Simulation summary

1. MnSc$_6$O$_{12}$ [R-3, #148]: r2SCAN+U ΔE$_f$ -3.30 eV per atom
2. Ag$_4$ZnF$_6$ [P4/mnc, #128]: r²SCAN ΔE$_f$ -1.50 eV per atom